First-principles data

monoclinic HfO2 (P2_1/c, No. 14), Hf vacancy, μ_tot(q = -1) = 1 μB, μ_tot(q = -2) = 0 μB, q = -2 in a metastable atomic configuration
functional: DFT-r2SCAN
remark: one charge is never the lowest (negative U); the host also self-traps holes; such energies were too low in their lab check
vertical photoionization energy (hole release from charge -1): 3.35 eV